DFT results

We ran hybrid DFT (HSE06) on BeHg2Zn2Te5 (beryllium mercury zinc telluride) (R3m) and found that its energy of formation is -0.40 eV/atom.
We ran DFT (r2SCAN) on BeCdSi2As4 (I-4) and found that its volume is 21.4 Å³/atom.
When InGa3Sb3As (Pmm2) (+1.5% uniaxial strain along [100]) is calculated with SOGGA, the lowest optical phonon at the zone centre (negative if imaginary) is 35.01 cm⁻¹.
We ran HSEsol on GeMo6Si2 (P-62m) and found that its theoretical band gap is 0.00 eV.
When the Sc-Hf-Cu compound ScHf2Cu3 (P4/mmm) is calculated with PET-OMAD-S (machine-learned potential), the bulk modulus is 110 GPa.
When ScNi2Si2 (scandium nickel silicide) (I4/mmm) is calculated with hybrid DFT (HSE06), the volume is 13.7 Å³/atom.
When ScGa4AlP6 (scandium gallium aluminum phosphide) (P3m1) is calculated with hybrid DFT (HSE06), the lowest optical phonon at the zone centre (negative if imaginary) is 29.97 cm⁻¹.
We ran SevenNet-l3i5 (machine-learned potential) on CdHfN2 (R-3m) and found that its volume is 12.8 Å³/atom.